Calculated properties

formula & system & method & binding energy of occupied level 7 (counted from the highest, with levels of like energy grouped) [eV] & binding energy of occupied level 8 (counted from the highest, with levels of like energy grouped) [eV] & binding energy of occupied level 9 (counted from the highest, with levels of like energy grouped) [eV] \\
\hline
gaseous NClBr2 & name: dibromochloroamine & G0W0@ωB97X-D3(BJ)//ωB97X-D3(BJ) & 14.9 & 16.0 & 16.3 \\